DFT results

compound	space group	method	cell length a [Å]	c lattice constant [Å]	ρ$_{calc}$ [g/cc]	avg. NN distance r$_{NN}$ [Å]	shortest center-to-vertex distance in the Mg coordination polyhedron [Å]	longest center-to-vertex distance in the Mg coordination polyhedron [Å]
MgTi$_{2}$C	R$\bar{3}$m, no. 166	r2SCAN	3.090	22.28	3.569	2.355	3.090	3.142